{"compound": "free-standing (-101) slab of monoclinic (P21/c) ZrO2 with 8 cation layers", "system": "O adatoms bound as peroxide, 1 per 35 Å² on each surface", "method": "r2SCAN+rVV10", "remark": "not checked against measurements", "mean bond length of oxygen with 3 cation neighbours on the face of higher vacuum level E_vac [Å]": 2.11, "average partial charge (Bader) of O with cation coordination number 3 at the higher-vacuum-level termination [e]": -1.31, "mean bond length of peroxide O bound to 1 cation (at the face with the higher vacuum level) [Å]": 1.99, "mean Bader charge of peroxide O bound to 1 cation (at the face with the higher vacuum level) [e]": -0.56, "mean bond length of peroxide O bound to 2 cations (at the face with the higher vacuum level) [Å]": 2.24, "mean Bader charge of peroxide O bound to 2 cations (at the face with the higher vacuum level) [e]": -0.70}
{"compound": "a free-standing (001) film of 6 cation layers cut from monoclinic (P21/c) HfO2", "system": "with 2 NH3 taken up on each face per 26 Å² cell", "method": "r2SCAN+rVV10", "remark": "not checked against measurements", "⟨d_M–O⟩ for surface μ_3-O [Å]": 2.10, "mean QTAIM charge of surface O with 3 nearest-neighbour cations [e]": -1.31, "average bond length of surface OH bridging 2 metal atoms [Å]": 2.14, "Bader group charge averaged over surface OH species with 2-fold cation coordination [e]": -0.71}